Simulation summary

| Compound | Case | Theory | Remark | Result |
|---|---|---|---|---|
| GaAlAs2:Cd (P-4m2, [Cd] = 6.8×10²⁰ cm⁻³, 6.25% of Al sites) | chemically ordered alloy, periodic neutral impurities, r2SCAN lattice of the undoped host, spin-orbit coupling neglected | HSE06 on r²SCAN geometries | not checked against measurements | band velocity at EF normalised to the undoped value after correction for band folding by the dopant array 0.96; Bloch character of the unfolded band at the Fermi energy 83 %; Cd contribution to the band at the Fermi level 4.1 %; projected weight of the undoped band on the atom to be replaced, at the Fermi surface 0.5 % |
| SnO2 (space group P42/mnm) with 1.04% of the O atoms replaced by I (5.7×10²⁰ cm⁻³) | neutral-dopant supercell, cell held at the pristine r2SCAN lattice, mirror-only site symmetry, spin-orbit coupling omitted | LAK on r²SCAN geometries | not checked against measurements; another form is close in energy, and other methods may prefer it | band velocity at EF normalised to the undoped value after correction for band folding by the dopant array 0.98; Bloch character of the unfolded band at the Fermi energy 96 %; I contribution to the band at the Fermi level 1.1 %; projected weight of the undoped band on the atom to be replaced, at the Fermi surface 0.4 % |